Computed values

formula	system	functional	q_Hirshfeld(Ni) [e]	spin population (Hirshfeld) of the nickel atom
gaseous Ni(CO)3(py)⁻	doublet, in loosely held pieces, anion of: tricarbonyl(pyridine)nickel	ωB97X-D3(BJ)	-0.19	0.09